First-principles data

InCu3O2 (R-3m), (0001) surface, 6.5 Å film; LDA; calculated band gap Eg: 0.96 eV
zinc blende indium arsenide (F-43m); r2SCAN (remark: doubtful: so small a gap may close between the k-points); calculated band gap Eg: 0.08 eV; vs measured: band gap = 0.36 eV (cubic, 300 K)